Simulation summary

When thermal ALD of Cu on Cu(111) from Cu(hfac)(cod), then N2H4 (doses: 10 Pa for 2 s then 100 Pa for 10 s, with 5 s purges, cod: 1,5-cyclooctadiene, hfac: hexafluoroacetylacetonate) is calculated with a mean-field microkinetic model on rev-vdW-DF2 (worse than guessing on published processes) (remark: this model missed its lab check; the precursor already loosens a ligand as it lands; the model has no sink for the precursor's carbon, so any that stays limits growth; no growth of Cu, with solid C favoured; that may be false, as this functional puts deposition too far uphill; a gap in growth may be false, as a full layer can jam in the model), the net growth per cycle (GPC) of Cu at 300 °C is 0.0070 atoms/nm².